Computed values

Q: What does the Wannier-Mott model (on r²SCAN's masses and permittivity) give for Na2Zn3As2Te (space group P63mc)?
A: The binding energy of the exciton by the Wannier-Mott model is 0.011 eV and the radius of the exciton by the Wannier-Mott model is 74.4 Å.

Task: estimate the the Wannier-Mott model (on r²SCAN's masses and permittivity) result for potassium tetrahydridoborate (KBH4) (space group P3m1).
Answer: binding energy of the exciton by the Wannier-Mott model 1.251 eV and radius of the exciton by the Wannier-Mott model 2.4 Å

Task: estimate the the Wannier-Mott model (on r²SCAN's masses and permittivity) result for CsGeBr2Cl (space group Cmcm).
Answer: binding energy of the exciton by the Wannier-Mott model 0.202 eV and radius of the exciton by the Wannier-Mott model 8.2 Å

Q: What does the Wannier-Mott model (on r²SCAN's masses and permittivity) give for Rb2ZnGeSe4 (space group I-4)?
A: The binding energy of the exciton by the Wannier-Mott model is 0.130 eV and the radius of the exciton by the Wannier-Mott model is 10.8 Å.

Q: What does the Wannier-Mott model (on r²SCAN's masses and permittivity) give for Rb3Sn2O3Br (space group P-3m1)?
A: The binding energy of the exciton by the Wannier-Mott model is 0.338 eV and the radius of the exciton by the Wannier-Mott model is 5.9 Å.

Q: What does the Wannier-Mott model (on r²SCAN's masses and permittivity) give for NbSbO4 (space group Cc)?
A: The binding energy of the exciton by the Wannier-Mott model is 0.258 eV and the radius of the exciton by the Wannier-Mott model is 4.9 Å.

Q: What does the Wannier-Mott model (on r²SCAN's masses and permittivity) give for wolframite-type indium orthovanadate (space group P2/c)?
A: The binding energy of the exciton by the Wannier-Mott model is 0.302 eV and the radius of the exciton by the Wannier-Mott model is 3.9 Å.

Task: estimate the the Wannier-Mott model (on r²SCAN's masses and permittivity) result for K2SbAsSe4 (space group C2).
Answer: binding energy of the exciton by the Wannier-Mott model 0.121 eV and radius of the exciton by the Wannier-Mott model 10.3 Å

Task: estimate the the Wannier-Mott model (on r²SCAN's masses and permittivity) result for CaTiN2 (space group Pmmn).
Answer: binding energy of the exciton by the Wannier-Mott model 0.050 eV and radius of the exciton by the Wannier-Mott model 19.6 Å

Q: What does the Wannier-Mott model (on r²SCAN's masses and permittivity) give for Li2HgGeTe4 (space group I-4)?
A: The binding energy of the exciton by the Wannier-Mott model is 0.039 eV and the radius of the exciton by the Wannier-Mott model is 24.4 Å.

Q: What does the Wannier-Mott model (on r²SCAN's masses and permittivity) give for Cs2CuCl7 (space group I4/mmm)?
A: The binding energy of the exciton by the Wannier-Mott model is 0.197 eV and the radius of the exciton by the Wannier-Mott model is 7.1 Å.

Task: estimate the the Wannier-Mott model (on r²SCAN's masses and permittivity) result for SrInAsO (space group R3m).
Answer: binding energy of the exciton by the Wannier-Mott model 0.027 eV and radius of the exciton by the Wannier-Mott model 39.6 Å

Q: What does the Wannier-Mott model (on r²SCAN's masses and permittivity) give for CsLuMgS3 (space group Cmcm)?
A: The binding energy of the exciton by the Wannier-Mott model is 0.312 eV and the radius of the exciton by the Wannier-Mott model is 5.4 Å.

Q: What does the Wannier-Mott model (on r²SCAN's masses and permittivity) give for RbNaF2 (space group R-3m)?
A: The binding energy of the exciton by the Wannier-Mott model is 1.399 eV and the radius of the exciton by the Wannier-Mott model is 2.5 Å.

Task: estimate the the Wannier-Mott model (on r²SCAN's masses and permittivity) result for montroydite (mercury monoxide).
Answer: binding energy of the exciton by the Wannier-Mott model 0.188 eV and radius of the exciton by the Wannier-Mott model 6.8 Å

Q: What does the Wannier-Mott model (on r²SCAN's masses and permittivity) give for PbCl2-type tin dichloride?
A: The binding energy of the exciton by the Wannier-Mott model is 0.370 eV and the radius of the exciton by the Wannier-Mott model is 4.2 Å.

Task: estimate the the Wannier-Mott model (on r²SCAN's masses and permittivity) result for CuGaBr4 (space group P-42c).
Answer: binding energy of the exciton by the Wannier-Mott model 0.299 eV and radius of the exciton by the Wannier-Mott model 6.2 Å

Task: estimate the the Wannier-Mott model (on r²SCAN's masses and permittivity) result for Rb6OSe2 (space group P-3m1).
Answer: binding energy of the exciton by the Wannier-Mott model 0.299 eV and radius of the exciton by the Wannier-Mott model 6.7 Å

Task: estimate the the Wannier-Mott model (on r²SCAN's masses and permittivity) result for defect chalcopyrite HgAl2S4.
Answer: binding energy of the exciton by the Wannier-Mott model 0.095 eV and radius of the exciton by the Wannier-Mott model 14.3 Å